BiSb₃S₃Te₃ in Cm by HSE06@PBE => theoretical band gap 0.46 eV